First-principles data

With DD-PBE0, we obtain for NaBaTeF (P4/nmm, No. 129) a calculated minimum direct band gap of 4.075 eV.